Calculated properties

[GGA-PBEsol] Ti diffusion along the coincidence interface of Ru(0001) with N-terminated TiN(111), matched at 16:13 surface cells, rotated by 13.9°, TiN strained by 0.3% and 0.3% (remark: the same calculation in r2SCAN missed its lab check; an idealized interface): Em(Ti_Ru–V_Ru) along [21̄1̄0] = 2.86 eV, Em(Ti_Ru–V_Ru) along [011̄0] = 2.86 eV